Simulation summary

With PBEsol on HSE06 geometries, we obtain for a defect pair of a vacant O site and a vacant O site in IGZO (InGaZnO₄) [No. 10] (Ga and Zn ordered in rows, charge +1, spin 1/2, on the O site with 3 In and 1 Zn at a mean 2.12 Å and the O site with 3 In and 1 Zn at a mean 2.12 Å, about C2h symmetry) (remark: this charge is never the stable one) a total spin population on the Ga atoms of 0.04 electrons, a total spin population on the In atoms of 0.35 electrons, a total spin population on the O atoms of 0.46 electrons and a total spin population on the Zn atoms of 0.14 electrons.